Simulation summary

formula & space group & method & calculated photodiode band gap [eV] \\
\hline
ordered Mg$_{0.75}$Cd$_{0.25}$Te & P$\bar{4}$3m, no. 215 & HSE06, with r2SCAN's spin-orbit correction & 2.50 \\